First-principles data

We ran r²SCAN+rVV10 on a lone Mo adatom on the Mn-alloyed Al(111) surface, with Mn in 25% of top-layer sites (remark: not checked against measurements; the adatom is metastable, as it's lower once it enters or rearranges the surface; the adatom is partly embedded, or the surface buckles under it; the added element's arrangement is assumed) and found that its activation energy for adatom exchange with a surface atom is 0.393 eV.